We ran PBE on HfZrGe2O8 (I-4) (+2% biaxial strain in the (100) plane) and found that its computed min. direct gap is 3.909 eV.
We ran GW (G0W0 from PBE) on tetragonal O3PbTi (P4mm, No. 99) and found that its computed min. direct gap is 3.791 eV.
When monoclinic Ba2LaNbO6 (C2/m, No. 12) (+1.5% equibiaxial strain in (010)) is calculated with HSE06@PBE, the computed min. direct gap is 5.078 eV.
We ran HSEsol on rhombohedral Al4AsP3 (R3m, No. 160) and found that its computed min. direct gap is 2.951 eV.
When cubic diamond (C) (+2% equibiaxial strain in (110)) is calculated with PBE, the computed min. direct gap is 5.052 eV. In the lab, unstrained C (diamond, Fd-3m) shows a smallest direct gap of 7.02 eV (single crystal, 295 K, reflectance).
When orthorhombic AlB3N3P (Pmm2, No. 25) (P = 1.5 GPa) is calculated with GW (G0W0 from PBEsol), the computed min. direct gap is 2.210 eV.
We ran HSE06@PBE on SnSi5Ge6 (Pm) (-1.6% uniaxial strain along [100]) and found that its computed min. direct gap is 0.767 eV.
We ran GLLB-SC on tetragonal O3SrZr (P4mm, No. 99) (P = 3 GPa) and found that its computed min. direct gap is 6.697 eV.
When AgCl6Cs2Sb double perovskite is calculated with r2SCAN, the computed min. direct gap is 2.664 eV.
We ran PBE on monoclinic Ge7Si6Sn (C2, No. 5) (+1% biaxial strain in (100), no Poisson relaxation) and found that its computed min. direct gap is 0.832 eV.
We ran LDA on rhombohedral AsF6Li (R-3, No. 148) (ε_[11-20] = -3%, uniaxial) and found that its computed min. direct gap is 4.824 eV.
When Ga4TeSe2S (Cm) is calculated with HSE06@PBE, the computed min. direct gap is 1.288 eV.